DFT results

CoAl (No. 221), freestanding 1.2-nm-thick (110)-oriented thin film, 6-atomic-layer slab, ordered N adsorption on the top side at a coverage of 8.9 × 10¹⁴ atoms/cm² by DFT (PBEsol) (remark: not checked against measurements; the adsorbed layer is unstable against desorbing as molecules) -> adsorption energy per N atom (against ½ N2, negative if bound, without zero-point energy) 0.06 eV
Al3Sc (Pm-3m), free-standing 3.07 nm thick (111) film, 13 atomic layers, with 3.5 N atoms/nm² adsorbed in an ordered layer on the top face by RPBE on rescaled r2SCAN geometries (remark: not checked against measurements) -> adsorption energy per N atom (against ½ N2, negative if bound, without zero-point energy) -0.92 eV
CoSi2 (Fm-3m), free-standing 0.61 nm thick (111) film, 6 atomic layers, both faces Si-terminated and cut 0.77 Å above the next Co layer, with 8.2 N atoms/nm² adsorbed in an ordered layer on the top face by RPBE on rescaled r2SCAN geometries (remark: not checked against measurements) -> adsorption energy per N atom (against ½ N2, negative if bound, without zero-point energy) 1.58 eV
RuAl (Pm-3m), free-standing 2.95 nm thick (110) film, 14 atomic layers, with 7.9 N atoms/nm² adsorbed in an ordered layer on the top face by r2SCAN meta-GGA (remark: not checked against measurements; magnetic here, unlike the bulk, perhaps spuriously) -> adsorption energy per N atom (against ½ N2, negative if bound, without zero-point energy) -0.17 eV
Ru (No. 194), freestanding 0.7-nm-thick (10$\bar{1}$0)-oriented thin film, 6-layer slab, Ru-terminated on both sides with an as-cut outer interlayer spacing of 0.78 Å, ordered N adlayer on the top surface at 8.7 atoms/nm² by RPBE on rescaled r2SCAN geometries (remark: not checked against measurements) -> adsorption energy per N atom (against ½ N2, negative if bound, without zero-point energy) -0.08 eV
Mo (Im-3m), free-standing 1.1 nm thick (100) film, 7 atomic layers, with 10.1 N atoms/nm² adsorbed in an ordered layer on the top face by r2SCAN meta-GGA (remark: not checked against measurements; magnetic here, unlike the bulk, perhaps spuriously) -> adsorption energy per N atom (against ½ N2, negative if bound, without zero-point energy) -2.07 eV
MoP (No. 187), freestanding 0.84-nm-thick (10$\bar{1}$0)-oriented thin film, 6 atomic planes, different top and bottom terminations (top: P), ordered array of 9.7 N adatoms per nm² on the upper surface by PBEsol on rescaled r2SCAN geometries (remark: not checked against measurements) -> adsorption energy per N atom (against ½ N2, negative if bound, without zero-point energy) 0.73 eV
Ir (Fm-3m), free-standing 1.78 nm thick (111) film, 8 atomic layers, with 7.8 N atoms/nm² adsorbed in an ordered layer on the top face by RPBE on rescaled r2SCAN geometries (remark: not checked against measurements) -> adsorption energy per N atom (against ½ N2, negative if bound, without zero-point energy) 0.54 eV